When Al on the Sn site in rutile tin(IV) oxide [P42/mnm, No. 136] (charge +1, spin 1, about C1 symmetry, nucleus: Sn with 6 O at 2.02 to 2.24 Å, 2.24 Å from the atom with the most spin) is calculated with r²SCAN on HSE06 geometries (remark: the isotropic part lacks core polarization), the a_iso(¹¹⁹Sn) is 55.8 MHz and the anisotropic ¹¹⁹Sn hyperfine coupling constant b (A∥ = a + 2b) is 2.81 MHz.